First-principles data

- orthorhombic YTeSe in Immm, No. 71: r²SCAN+rVV10 occupation n_4d per Y atom 1.9, occupation n_5s per Te atom 1.8, occupied Te 5s band center relative to the Fermi level -11.02 eV, occupation n_5p per Te atom 4.3, occupied Te 5p band center relative to the Fermi level -2.55 eV, occupation n_4p per Se atom 4.7
- monoclinic potassium actinium bismuth sulfide (K3AcBi2S6) in C2/m, No. 12: r²SCAN shifted to the HSE06 gap+SOC computed absorption threshold measured from the band-gap energy 0.17 eV, lowest photon energy with direct absorption coefficient α_dir ≥ 10 μm⁻¹ 2.70 eV, direct optical absorption coefficient α at λ = 589 nm 0.00 per μm, ideal PCE at 0.5 μm absorber thickness (direct transitions only) 11.1 %
- tetragonal CaCo2B2N in I4/mmm, No. 139: r2SCAN reflectivity for light of wavelength 450 nm 46 %, reflectivity for light of wavelength 550 nm 54 %, reflectivity for light of wavelength 633 nm 56 %, reflectivity for light of wavelength 650 nm 56 %
- tetragonal magnesium vanadium oxide (MgV4O9) in P4/n, No. 85: r²SCAN+U shifted to the HSE06 gap lowest photon energy with direct absorption coefficient α_dir ≥ 1 μm⁻¹ 3.96 eV, computed absorption threshold measured from the band-gap energy 0.07 eV, lowest photon energy with direct absorption coefficient α_dir ≥ 10 μm⁻¹ 4.22 eV, direct optical absorption coefficient α at λ = 589 nm 0.00 per μm, ideal PCE at 0.5 μm absorber thickness (direct transitions only) 0.0 %
- orthorhombic intermetallic Sr3Ag11 in Immm, No. 71: r2SCAN orbital-resolved DOS at EF for Sr 4d (eV⁻¹ per Sr atom) 0.44, orbital-resolved DOS at EF for Ag 4d (eV⁻¹ per Ag atom) 0.030
- monoclinic Y8C4O3 in C2/m, No. 12: r2SCAN elastic modulus c46 1.4 GPa
- La2Mg2In3 in Cmcm: r2SCAN real part of the dielectric function at 633 nm -1.3, absorptive part ε2 of the complex permittivity for 633 nm light 27
- ScCoNiSi2 in I-4m2: HSE06 computed band gap 0.00 eV